A surface Al atom (bonded to 3 O, and to O of the adsorbate; 0.3 Å above the adsorbate-free surface's top heavy atom) beside intact adsorbed EtOH on clean α-Al2O3(0001) (θ = 0.73 nm⁻²) was studied in r²SCAN+rVV10, where its shortest bond length Al-O equals 1.71 Å, its longest bond length Al-O equals 1.72 Å and its bond length Al-O (to the adsorbate) equals 1.90 Å.